Simulation summary

We ran r2SCAN+U fit to orders on MnFe3O5 (space group Cmcm) (transition: Curie) and found that its θ_CW (fit to energies of magnetic configurations) is -571 K.
When AlCs2F6Y (space group Fm-3m) is calculated with HSE06 hybrid DFT, the calculated minimum direct band gap is 4.58 eV.